Simulation summary

TiVN (titanium vanadium nitride) (No. 31); r²SCAN; compression modulus: 237 GPa
distorted infinite-layer CaFeO₂; r2SCAN+U; formation enthalpy: -2.4 eV atom⁻¹
LuBi(BO₃)₂ (No. 148); r²SCAN; compression modulus: 144 GPa
Ba₂NbO₄ (barium niobium oxide) (No. 139); r²SCAN; calculated density: 6.36 g/cm³; decomposition energy (negative if stable): 6 meV atom⁻¹; cohesion energy: 6.15 eV atom⁻¹; density of states at the Fermi level: 0.30 per eV per atom
Co₂MnSi (cobalt manganese silicide) (No. 123); r²SCAN; site magnetic moment (max.): 3.09 μ_B; net magnetization: 1.33 T; magnitude of the spin polarization at the Fermi level: 100 %; energy of the lowest non-ferromagnetic order relative to the ferromagnetic state: 121 meV per magnetic atom; vs experiment: Co2MnSi (Heusler, Fm-3m): ordered moment 3.57 μB (for Mn); Co2MnSi (full Heusler, Fm-3m): saturation magnetisation 1.27 T
fluorcaphite (SrCa₄(PO₄)₃F); r²SCAN; magnetization M: 0.0 μB/atom
Cu3SiO4 (Cmme); r2SCAN+U; formation enthalpy: -1.5 eV atom⁻¹
Ni₂Co(PO₄)₂ (No. 4); a learned potential, quasi-harmonic to first order, on a structure that the potential relaxed and DFT didn't; mean linear thermal expansivity at 300 K calculated with a machine-learned force field (MLFF): 7.7 10⁻⁶/K; average coefficient of linear thermal expansion between 300 and 1000 K from a machine-learned interatomic potential: 9.2 10⁻⁶/K; MLIP-predicted mode-averaged Gruneisen parameter at T = 300 K: 0.97; thermal pressure coefficient αK_T at 300 K (MLIP): 2.48 MPa/K
Ba3Ti3O8 (P-1); r2SCAN+U; volume: 14 Å³/atom
ZnSiBi₂(312) (No. 122); r2SCAN+rVV10; surface energy: 0.6 J/m²
τ-boride Zr₂Co₂₁B₆(110); r²SCAN; surface energy: 2.7 J/m²
MgCrF6 (R-3); a test of r2SCAN+U's magnetic order (no splitting calculated) (remark: not an altermagnet); average altermagnetic spin splitting (HSE06): 0.000 eV
Pd₈PbH₄ (palladium lead hydride) (No. 139); r²SCAN; calculated energy gap: 0.0 eV
NaCr₂S₄ (sodium chromium sulfide) (No. 10); PBEsol+DMFT at 600 K with a fixed double counting, paramagnetic; DMFT spectral gap in the paramagnetic state: 0.0 eV; maximum instantaneous local moment along a single axis (DMFT): 3.15 μ_B; DMFT persistent local moment: 2.86 μ_B
KPF6 (Fm-3m); r²SCAN; magnetization M: 0.0 μB/atom
TiCo₇ intermetallic (No. 187); r²SCAN; site magnetic moment (max.): 1.93 μ_B; net magnetization: 1.29 T; magnitude of the spin polarization at the Fermi level: 66 %
MgTiN2 (R-3m); the RPA on formation and cohesion (on r2SCAN's orbitals); RPA atomization energy per atom: 5.32 eV atom⁻¹
Sr₄Hf₃O₁₀ (strontium hafnium oxide) (No. 64); r2SCANh; formation enthalpy: -3.4 eV atom⁻¹
BaAu₃Ge (barium gold germanide) (No. 129); r²SCAN; formation enthalpy: -0.6 eV atom⁻¹
ordered MgSe₀.₈S₀.₂ (No. 82); the RPA on the bulk modulus (on r2SCAN's orbitals); B0 (RPA): 52.4 GPa
ScAl3N4 (Cm); the RPA on the bulk modulus (on r2SCAN's orbitals); B0 (RPA): 182.6 GPa
ordered GeSe₀.₅S₀.₅ (No. 26); rev-vdW-DF2; formation enthalpy: -0.3 eV atom⁻¹
KUO3 (Pm-3m), (100) surface; r²SCAN (remark: may be polar); surface energy: 0.9 J/m²
SrV₂O₅ (strontium vanadium oxide) (No. 59); r²SCAN; site magnetic moment (max.): 0.69 μ_B; net magnetization: 0.00 T; energy of the lowest non-ferromagnetic order relative to the ferromagnetic state: -21 meV per magnetic atom